Relaxed structures from a DFT study of interstitial Li at the Ga core of the 90° Shockley partial in GaP (F-43m)

They can include metastable forms and reference structures, such as a clean host or a free molecule. Learned potentials proposed many of the starting structures, and made any amorphous part.

The defect in the dipole's cell (Ga288LiP288, charge +3), relaxed in r2SCAN:
577
Lattice="18.8726 -18.9398 0.0166 21.1277 18.9398 -0.0294 0 0 15.4207" pbc="T T T"
P 19.64 -16.175 0.018
Ga 21.837 -15.368 0.026
P 15.07 -13.017 0.014
P 21.744 -13.01 0.014
Ga 17.301 -12.225 0.015
Ga 23.934 -12.179 0.009
P 10.556 -9.864 0.022
P 17.275 -9.859 0.008
Ga 19.505 -9.073 0.006
P 19.546 -6.709 0.001
P 26.158 -6.713 -0.002
Ga 28.375 -5.96 0.018
Ga 8.275 -5.881 0.018
Ga 21.775 -5.916 -0.001
P 28.44 -3.594 0.012
P 8.202 -3.503 0.019
Ga 3.658 -2.756 0.022
Ga 1.048 0.403 0.025
P 34.078 2.711 0.005
P 7.326 2.797 0.001
Ga 36.303 3.56 -0.008
P 16.056 5.946 -0.006
P 22.684 5.926 -0.007
P 29.43 5.861 0.033
Ga 18.278 6.718 -0.01
Ga 24.928 6.706 0
Ga 31.675 6.679 0.001
P 11.67 9.054 -0.012
P 18.291 9.069 -0.002
P 24.959 9.074 -0.002
Ga 13.879 9.817 0.022
Ga 20.505 9.865 -0.008
Ga 27.196 9.864 0.011
P 20.465 12.225 -0.011
P 27.174 12.241 -0.003
Ga 16.05 12.944 -0.009
Ga 22.68 13.017 -0.011
P 22.571 15.379 -0.019
Ga 18.123 16.148 -0.02
P 3.307 -0.4 0.087
Ga 7.666 0.44 0.094
Ga 29.416 3.472 0.087
P 13.852 12.159 0.066
Ga 30.66 -2.894 0.222
P 31.263 -0.602 0.749
P 33.329 -0.603 1.642
Ga 10.618 0.642 1.743
P 11.757 -3.466 1.824
Ga 23.417 0.408 1.848
P 16.321 -16.173 1.938
Ga 18.535 -15.37 1.945
P 18.425 -13.013 1.939
P 25.035 -12.97 1.923
Ga 13.911 -12.263 1.943
Ga 20.638 -12.221 1.94
P 13.909 -9.875 1.937
P 20.611 -9.862 1.932
P 27.215 -9.849 1.917
Ga 16.154 -9.082 1.938
Ga 22.823 -9.066 1.932
Ga 29.437 -9.134 1.926
P 29.432 -6.803 1.932
P 16.198 -6.705 1.937
P 22.857 -6.71 1.925
P 9.443 -6.647 1.943
Ga 11.701 -5.863 1.888
Ga 18.447 -5.924 1.929
Ga 25.073 -5.934 1.923
P 18.576 -3.555 1.929
P 25.169 -3.574 1.916
Ga 33.751 -2.924 1.931
Ga 14.088 -2.764 1.887
Ga 20.828 -2.752 1.917
Ga 27.383 -2.822 1.932
P 27.709 -0.463 1.862
P 14.506 -0.404 1.937
P 21.148 -0.398 1.895
Ga 16.798 0.412 1.914
Ga 37.752 0.41 1.897
P 4.07 2.769 1.933
P 17.02 2.765 1.913
P 23.698 2.76 1.903
P 10.484 2.929 1.881
Ga 32.836 3.429 1.932
Ga 25.981 3.522 1.914
Ga 6.226 3.631 1.915
Ga 12.709 3.65 1.944
Ga 19.259 3.562 1.912
P 32.791 5.833 1.92
P 19.355 5.918 1.919
P 26.053 5.895 1.921
P 12.748 5.976 1.917
Ga 14.971 6.713 1.931
Ga 21.582 6.718 1.92
Ga 8.353 6.761 1.882
P 14.979 9.052 1.945
P 21.613 9.08 1.921
P 28.331 9.059 1.939
Ga 17.186 9.841 1.928
Ga 23.841 9.872 1.923
P 17.147 12.193 1.928
P 23.814 12.24 1.919
Ga 19.345 12.999 1.918
Ga 26.042 13.042 1.926
P 19.234 15.358 1.907
Ga 21.425 16.166 1.906
P 21.108 18.527 1.912
Ga 9.435 -9.048 1.954
Ga 31.628 -6.055 2.037
P 4.832 -3.527 1.954
Ga 7.06 -2.688 1.982
Ga 4.455 0.419 1.991
Ga 28.309 6.667 1.964
P 6.771 -0.322 2.118
P 30.49 2.653 2.065
P 31.587 -3.719 2.17
Ga 29.861 0.364 2.375
P 11.301 -0.401 3.701
Ga 26.604 0.384 3.74
Ga 34.298 0.384 3.715
Ga 26.11 -9.103 3.849
P 12.814 -6.65 3.843
P 28.331 -3.768 3.847
P 21.896 -3.558 3.842
Ga 17.471 -2.752 3.847
Ga 24.122 -2.766 3.839
Ga 10.706 -2.725 3.802
P 24.395 -0.409 3.81
P 36.596 -0.417 3.763
Ga 1.071 0.406 3.844
Ga 20.07 0.408 3.833
P 34.048 2.733 3.838
P 13.746 2.783 3.838
P 20.34 2.761 3.835
Ga 36.296 3.547 3.828
Ga 22.591 3.559 3.831
P 22.692 5.923 3.841
P 9.452 6.04 3.817
Ga 18.263 6.702 3.849
Ga 24.936 6.71 3.846
P 24.973 9.085 3.847
Ga 20.497 9.857 3.849
P 20.458 12.216 3.845
P 27.212 12.28 3.85
Ga 22.67 13.009 3.843
P 22.554 15.369 3.835
Ga 18.123 16.168 3.825
P 19.645 -16.176 3.87
Ga 21.843 -15.371 3.878
P 15.066 -13.029 3.865
P 21.74 -13.017 3.867
Ga 17.298 -12.234 3.864
Ga 23.937 -12.218 3.865
P 10.557 -9.876 3.875
P 17.277 -9.869 3.86
P 23.905 -9.87 3.858
Ga 19.506 -9.079 3.858
Ga 12.792 -9.048 3.859
P 26.116 -6.767 3.851
P 19.549 -6.716 3.852
Ga 28.337 -6.087 3.858
Ga 15.079 -5.891 3.857
Ga 21.774 -5.919 3.85
Ga 8.326 -5.805 3.879
P 34.84 -3.623 3.875
P 15.172 -3.508 3.857
P 8.336 -3.383 3.886
Ga 3.631 -2.765 3.868
P 3.308 -0.404 3.87
P 17.788 -0.397 3.869
Ga 13.507 0.442 3.895
P 27.074 2.713 3.866
P 7.261 2.899 3.869
Ga 15.969 3.565 3.85
Ga 9.426 3.727 3.861
P 16.043 5.914 3.855
P 29.424 5.853 3.918
Ga 31.676 6.665 3.857
Ga 11.669 6.755 3.851
P 11.666 9.083 3.851
P 18.285 9.055 3.851
Ga 13.886 9.808 3.882
Ga 27.213 9.888 3.859
P 13.869 12.14 3.922
Ga 16.05 12.961 3.862
Ga 29.402 3.464 3.984
Ga 30.446 -2.923 4.1
Ga 7.696 0.6 4.144
P 29.88 -0.615 4.643
Ga 9.893 0.613 5.266
P 27.804 -0.606 5.507
P 33.424 -0.468 5.692
Ga 23.382 0.418 5.748
Ga 37.726 0.399 5.702
P 10.518 2.843 5.717
P 21.12 18.539 5.737
P 16.298 -16.181 5.788
Ga 18.519 -15.381 5.794
P 18.416 -13.022 5.795
P 25.03 -12.969 5.808
Ga 13.945 -12.225 5.793
Ga 20.631 -12.229 5.794
P 13.926 -9.851 5.782
P 20.604 -9.869 5.788
P 27.214 -9.842 5.782
Ga 9.436 -9.052 5.803
Ga 16.166 -9.069 5.783
Ga 22.815 -9.075 5.784
Ga 29.433 -9.112 5.799
P 29.431 -6.779 5.806
P 9.445 -6.651 5.802
P 16.208 -6.699 5.772
P 22.846 -6.721 5.78
Ga 25.061 -5.959 5.779
Ga 11.703 -5.855 5.79
Ga 18.453 -5.919 5.775
P 4.793 -3.564 5.79
P 18.581 -3.555 5.763
P 25.135 -3.607 5.775
P 11.761 -3.452 5.793
Ga 27.345 -2.914 5.757
Ga 20.83 -2.753 5.766
Ga 33.734 -2.833 5.788
Ga 7.004 -2.717 5.795
Ga 14.085 -2.698 5.812
P 21.142 -0.4 5.756
Ga 4.273 0.408 5.834
Ga 16.698 0.411 5.811
P 4.05 2.771 5.798
P 17.03 2.759 5.772
P 23.678 2.768 5.767
Ga 25.946 3.549 5.767
Ga 32.919 3.536 5.805
Ga 6.214 3.63 5.812
Ga 12.718 3.609 5.77
Ga 19.263 3.554 5.765
P 12.751 5.949 5.764
P 19.358 5.914 5.773
P 26.041 5.914 5.781
P 32.841 5.904 5.782
Ga 14.967 6.708 5.788
Ga 21.584 6.709 5.77
Ga 28.295 6.69 5.819
Ga 8.353 6.764 5.761
P 14.98 9.049 5.805
P 21.61 9.07 5.774
P 28.326 9.073 5.793
Ga 17.189 9.834 5.78
Ga 23.837 9.856 5.775
P 17.156 12.183 5.779
P 23.8 12.221 5.77
Ga 19.347 13.007 5.771
Ga 26.023 13.014 5.771
P 19.232 15.369 5.757
Ga 21.425 16.175 5.759
Ga 31.637 -6.042 5.862
P 31.606 -3.703 5.947
P 6.464 -0.396 5.88
P 14.399 -0.34 5.902
P 30.684 2.699 5.925
Ga 31.286 0.405 6.23
P 9.77 -0.387 7.466
Ga 10.406 -2.711 7.623
P 24.546 -0.406 7.615
Ga 26.855 0.388 7.573
Ga 34.538 0.37 7.573
P 19.629 -16.176 7.728
Ga 21.823 -15.367 7.73
P 15.071 -13.018 7.724
P 21.74 -13.009 7.725
Ga 17.301 -12.226 7.723
Ga 23.931 -12.18 7.721
P 10.558 -9.867 7.733
P 17.276 -9.86 7.715
P 23.917 -9.834 7.715
Ga 12.801 -9.07 7.713
Ga 19.505 -9.073 7.715
Ga 26.129 -9.057 7.707
P 12.846 -6.687 7.693
P 19.546 -6.708 7.707
P 26.157 -6.708 7.711
Ga 28.376 -5.959 7.727
Ga 8.259 -5.902 7.728
Ga 15.105 -5.917 7.703
Ga 21.774 -5.914 7.706
P 15.236 -3.551 7.688
P 28.44 -3.594 7.722
P 34.834 -3.646 7.702
P 8.169 -3.531 7.729
P 21.898 -3.549 7.697
Ga 3.639 -2.76 7.722
Ga 17.508 -2.761 7.695
Ga 24.13 -2.752 7.695
P 17.848 -0.411 7.68
P 36.745 -0.423 7.665
Ga 1.034 0.402 7.733
Ga 20.081 0.409 7.675
P 27.11 2.734 7.67
P 34.078 2.71 7.715
P 7.324 2.791 7.712
P 20.342 2.762 7.694
P 13.831 2.905 7.697
Ga 16.026 3.627 7.699
Ga 22.586 3.566 7.695
Ga 36.303 3.559 7.702
Ga 9.479 3.655 7.652
P 22.685 5.924 7.702
P 29.43 5.86 7.743
P 9.456 5.986 7.67
P 16.081 5.961 7.71
Ga 11.667 6.732 7.688
Ga 18.289 6.732 7.702
Ga 24.926 6.702 7.71
Ga 31.676 6.677 7.712
P 11.667 9.062 7.698
P 18.299 9.079 7.709
P 24.955 9.068 7.708
Ga 13.879 9.821 7.733
Ga 20.509 9.87 7.702
Ga 27.19 9.853 7.721
P 20.464 12.229 7.7
P 27.161 12.226 7.706
Ga 16.051 12.947 7.702
Ga 22.677 13.016 7.698
P 22.559 15.377 7.691
Ga 18.125 16.15 7.69
P 3.288 -0.405 7.788
Ga 7.534 0.42 7.778
Ga 29.415 3.471 7.796
P 13.853 12.163 7.776
Ga 30.661 -2.894 7.932
Ga 13.456 0.606 7.895
P 31.264 -0.602 8.459
Ga 11.253 0.652 8.959
P 33.33 -0.602 9.352
P 11.788 -3.446 9.504
P 10.561 2.85 9.548
P 25.033 -12.976 9.634
P 13.91 -9.875 9.646
P 20.609 -9.861 9.642
P 27.213 -9.847 9.627
Ga 16.155 -9.083 9.644
Ga 22.821 -9.063 9.643
Ga 29.435 -9.13 9.636
P 29.431 -6.8 9.643
P 16.202 -6.709 9.639
P 22.855 -6.707 9.635
P 9.454 -6.641 9.646
Ga 18.449 -5.924 9.636
Ga 25.071 -5.93 9.635
Ga 11.715 -5.846 9.588
P 18.581 -3.557 9.63
P 25.166 -3.57 9.626
Ga 33.752 -2.923 9.642
Ga 20.831 -2.75 9.623
Ga 27.382 -2.822 9.642
Ga 14.141 -2.716 9.593
P 27.705 -0.462 9.571
P 14.673 -0.397 9.628
P 21.164 -0.397 9.591
Ga 16.869 0.407 9.627
Ga 23.426 0.41 9.553
Ga 37.755 0.41 9.613
P 4.055 2.777 9.643
P 17.056 2.766 9.622
P 23.701 2.762 9.613
Ga 32.836 3.428 9.643
Ga 25.983 3.524 9.624
Ga 6.219 3.622 9.611
Ga 19.275 3.566 9.625
Ga 12.721 3.704 9.59
P 32.791 5.832 9.631
P 19.366 5.922 9.629
P 26.055 5.897 9.632
P 12.768 6.018 9.629
Ga 14.988 6.734 9.634
Ga 21.588 6.72 9.631
Ga 8.353 6.761 9.587
P 21.614 9.081 9.632
P 28.334 9.062 9.649
Ga 17.193 9.852 9.638
Ga 23.84 9.868 9.634
P 17.151 12.202 9.639
P 23.807 12.234 9.631
Ga 19.349 13.004 9.63
Ga 26.034 13.022 9.636
P 19.235 15.362 9.619
Ga 21.425 16.169 9.62
P 21.115 18.531 9.633
P 16.32 -16.173 9.651
Ga 18.533 -15.369 9.658
P 18.423 -13.013 9.651
Ga 13.911 -12.263 9.653
Ga 20.636 -12.22 9.651
Ga 9.439 -9.045 9.664
Ga 31.628 -6.053 9.747
P 4.791 -3.547 9.666
Ga 6.998 -2.737 9.685
Ga 4.378 0.43 9.708
Ga 28.311 6.668 9.675
P 14.988 9.069 9.655
P 6.685 -0.342 9.842
P 30.489 2.653 9.775
P 31.588 -3.718 9.881
Li 9.159 -0.809 10.027
Ga 29.859 0.364 10.084
P 11.36 -0.359 11.245
Ga 34.297 0.385 11.427
P 12.819 -6.646 11.547
Ga 10.82 -2.697 11.513
P 24.394 -0.406 11.523
P 36.596 -0.416 11.476
Ga 13.582 0.432 11.498
Ga 20.131 0.409 11.548
Ga 26.603 0.385 11.452
P 34.048 2.733 11.549
P 13.758 2.787 11.499
Ga 36.296 3.548 11.541
Ga 15.975 3.567 11.536
Ga 22.602 3.565 11.546
Ga 9.461 3.693 11.476
P 9.46 6.017 11.505
Ga 11.666 6.764 11.548
Ga 18.124 16.169 11.538
P 19.644 -16.175 11.585
Ga 21.84 -15.367 11.594
P 15.066 -13.028 11.576
P 21.739 -13.015 11.58
Ga 17.298 -12.233 11.576
Ga 23.937 -12.218 11.572
P 10.558 -9.873 11.585
P 17.277 -9.868 11.57
P 23.904 -9.87 11.568
Ga 19.505 -9.078 11.569
Ga 26.11 -9.101 11.558
Ga 12.793 -9.045 11.567
P 26.115 -6.765 11.562
P 19.548 -6.714 11.563
Ga 28.336 -6.086 11.57
Ga 15.09 -5.904 11.562
Ga 21.773 -5.916 11.561
Ga 8.344 -5.791 11.575
P 28.329 -3.767 11.557
P 21.895 -3.554 11.553
P 34.841 -3.621 11.587
P 15.198 -3.529 11.555
P 8.37 -3.344 11.578
Ga 3.628 -2.766 11.595
Ga 17.494 -2.758 11.557
Ga 24.121 -2.763 11.55
P 3.317 -0.403 11.618
P 17.884 -0.409 11.565
Ga 1.073 0.407 11.574
P 27.075 2.715 11.578
P 20.356 2.766 11.55
P 7.274 2.903 11.564
P 16.052 5.917 11.559
P 22.699 5.929 11.554
P 29.425 5.855 11.629
Ga 18.269 6.705 11.554
Ga 24.942 6.715 11.558
Ga 31.677 6.667 11.567
P 11.664 9.09 11.563
P 18.288 9.058 11.561
P 24.979 9.091 11.558
Ga 13.887 9.811 11.59
Ga 20.5 9.859 11.56
Ga 27.221 9.896 11.569
P 13.869 12.143 11.633
P 20.459 12.218 11.557
P 27.224 12.292 11.559
Ga 16.05 12.963 11.573
Ga 22.672 13.01 11.557
P 22.552 15.371 11.551
Ga 29.401 3.465 11.695
Ga 30.445 -2.923 11.81
Ga 7.667 0.618 11.877
P 29.878 -0.615 12.353
Ga 9.975 0.634 12.846
P 27.802 -0.606 13.219
P 33.421 -0.468 13.401
Ga 37.725 0.4 13.416
P 10.505 2.861 13.388
Ga 12.698 3.611 13.393
Ga 8.361 6.754 13.449
P 16.299 -16.18 13.5
Ga 18.521 -15.38 13.51
P 18.416 -13.02 13.507
P 25.035 -12.967 13.514
Ga 13.945 -12.224 13.504
Ga 20.631 -12.228 13.507
P 20.603 -9.868 13.5
P 13.925 -9.849 13.492
P 27.218 -9.849 13.486
Ga 16.167 -9.072 13.496
Ga 22.815 -9.074 13.493
Ga 29.434 -9.112 13.511
Ga 9.438 -9.044 13.511
P 29.43 -6.779 13.518
P 16.209 -6.703 13.486
P 22.845 -6.72 13.491
P 9.451 -6.638 13.508
Ga 25.06 -5.958 13.49
Ga 11.711 -5.856 13.496
Ga 18.455 -5.923 13.49
P 4.815 -3.552 13.504
P 18.586 -3.558 13.482
P 25.134 -3.607 13.486
P 11.779 -3.451 13.522
Ga 27.344 -2.914 13.468
Ga 14.11 -2.763 13.511
Ga 20.836 -2.753 13.483
Ga 33.732 -2.833 13.498
Ga 7.035 -2.711 13.504
P 14.512 -0.404 13.474
P 21.157 -0.4 13.488
Ga 16.813 0.413 13.474
Ga 23.393 0.42 13.471
P 4.064 2.776 13.508
P 17.028 2.765 13.474
P 23.683 2.77 13.483
Ga 32.919 3.537 13.515
Ga 6.227 3.635 13.511
Ga 19.269 3.561 13.475
Ga 25.95 3.552 13.481
P 12.75 5.949 13.463
P 19.359 5.918 13.482
P 26.045 5.917 13.493
P 32.841 5.905 13.493
Ga 14.965 6.707 13.482
Ga 21.587 6.713 13.481
Ga 28.298 6.694 13.53
P 14.979 9.048 13.513
P 21.614 9.074 13.485
P 28.329 9.079 13.505
Ga 17.189 9.832 13.488
Ga 23.842 9.862 13.486
P 17.155 12.181 13.49
P 23.809 12.228 13.482
Ga 19.347 13.006 13.482
Ga 26.035 13.024 13.483
P 19.233 15.369 13.47
Ga 21.426 16.175 13.477
P 21.118 18.538 13.458
Ga 31.637 -6.043 13.573
P 6.532 -0.387 13.643
Ga 4.315 0.419 13.576
P 30.684 2.699 13.636
P 31.605 -3.703 13.658
Ga 31.284 0.405 13.94
P 10.025 -0.328 15.16
P 24.549 -0.407 15.336
Ga 26.857 0.388 15.288
Ga 34.534 0.37 15.283
Ga 9.461 3.673 15.323
P 23.918 -9.834 15.423
Ga 12.8 -9.07 15.425
Ga 26.132 -9.063 15.413
P 12.841 -6.687 15.407
Ga 15.103 -5.928 15.419
P 15.235 -3.557 15.415
P 21.9 -3.55 15.413
P 34.833 -3.649 15.412
Ga 17.51 -2.768 15.412
Ga 24.132 -2.753 15.408
Ga 10.438 -2.687 15.374
P 17.831 -0.413 15.409
P 36.739 -0.425 15.374
Ga 20.078 0.409 15.4
Ga 13.893 0.637 15.409
P 27.112 2.734 15.382
P 20.336 2.762 15.407
P 13.744 2.91 15.387
Ga 16.009 3.612 15.402
Ga 22.584 3.568 15.408
P 9.457 5.996 15.376
Ga 11.67 6.724 15.393
